- Th2CN(100) surface (I41/amd): PBE surface formation energy 0.94 J/m2
- ZnKSb(0001) surface (P63/mmc), another cut: PBE (remark: may be polar) surface formation energy 0.56 J/m2